We ran PBE on ordered Hf₀.₄Ti₀.₆N in R3̄m, #166 (+1% biaxial strain in the (0001) plane) and found that its strain perpendicular to the (0001) plane is -0.725 %.
We ran rev-vdW-DF2 on VW₃S₇Se in P3m1, #156 and found that its density of states within about 0.4 eV of the Fermi energy is 0.175 states/eV per atom, its degree of spin polarisation around EF is -17.81 % and its largest atomic spin magnetic moment is 0.687 μB.
When Ge₃Si₂C in I4̄m2, #119 is calculated with r2SCAN, the atomic volume is 18 Å3/atom.
When ordered CoAs₀.₅Sb₀.₅ in Cm, #8 is calculated with LDA (remark: doubtful: it includes the strain energy of another functional's geometry), the formation energy is -0.3 eV per atom.
We ran rev-vdW-DF2 on MgGeO2 in Cmc21 (+0.75% uniaxial strain along [010]) and found that its hole conductivity effective mass (directional harmonic mean) is 0.980 m_e, its strain energy per atom is 0.103 meV/atom and its longitudinal stress in uniaxial tension (+) or compression (−) is 0.568 GPa.
We ran PBEsol+D3(BJ)-ATM on LiZrNbAg in Pmm2, #25 (+1% biaxial strain in the (100) plane) and found that its atomic volume is 17 Å3/atom.
We ran PET-OMat-S (machine-learned potential) on ordered In₀.₂₅Ga₀.₂₅Al₀.₅N in P4̄2m, #111 (+2% uniaxial strain along [100], other dimensions held) and found that its strain energy per atom is 3.797 meV/atom and its longitudinal stress in uniaxial tension (+) or compression (−) is 4.912 GPa.
When CoNi₃Cu₂Sn₂ in Pm, #6 (+2.4% biaxial strain in the (010) plane, other dimensions held) is calculated with PBEsol (remark: doubtful), the largest atomic spin magnetic moment is 0.625 μB.
We ran PBE on LiBiS₃ in R3̄c, #167 and found that its atomic volume is 23 Å3/atom.
When γ′-TiNi₃ is calculated with PBEsol, the second-order elastic constant C44 is 131.8 GPa, the Hill-averaged Poisson ratio is 0.285, the polycrystalline longitudinal sound velocity is 6.567 km/s, the vt (polycrystal) is 3.599 km/s and the Debye temperature from elastic constants is 533.2 K.
We ran PBE on Pb3ZrHf2O9 in Pm and found that its mean distance between the hafnium site and the 5 closest atoms is 2.077 Å.
When LaNi₉Ge₄ in I4/mcm, #140 is calculated with PBE, the largest atomic spin magnetic moment is 0.000 μB.
We ran optB88-vdW on anatase titanium dioxide in I4₁/amd, #141 and found that its calculated energy band gap is 2.0 eV. Experimentally, it has a band gap of 3.3 eV (anatase, 298 K, stated as direct).
When ordered Na₀.₂₅Li₀.₇₅H in Pmmm, #47 (-1.5% biaxial strain in the (100) plane) is calculated with PBE, the atomic volume is 9 Å3/atom.
When TaNbO₅ in P2/m, #10 is calculated with PBEsol (remark: doubtful), the average electron effective mass is 0.64 m_e.
When CaZn₃O₄ in Amm2, #38 is calculated with MACE-MPA-0 (machine-learned potential), the formation energy is -1.9 eV per atom.